{"formula": "bare Ta(110)", "case": "surface Ta atom (bonded to H and 10 Ta, and to C of the adsorbate; 0.1 Å above the adsorbate-free surface's top heavy atom) beside intact adsorbed SiMe3(NHSiMe3), coverage 0.81 per nm²", "xc": "PBEsol ΔSCF on r2SCAN+rVV10 geometries", "remark": "its lab check passed, but had no case like this", "Ta 4f7/2 core-level binding energy relative to E_F (calibrated against one experimental peak) [eV]": 22.03, "E_B(Ta 4f7/2) − E_B(substrate Ta 4f7/2) [eV]": 0.46}
{"formula": "bare, distorted (100) surface of cubic TaN", "case": "surface Ta atom (bonded to 5 N, and to Si of the adsorbate; 0.5 Å below the adsorbate-free surface's top heavy atom) beside intact adsorbed SiF4, surface coverage 0.65 nm⁻²", "xc": "RPBE ΔSCF on r2SCAN+rVV10 geometries", "remark": "its lab check passed, but had no case like this; the thin slab distorts; the surface is metastable, as it has a lower form; partly dissociated, with a bond stretched by over 18%; the slab is probably too thin, so it may be 0.4 eV off; its calibration, in a metal, may not carry over", "Ta 4f7/2 core-level binding energy relative to E_F (calibrated against one experimental peak) [eV]": 23.60}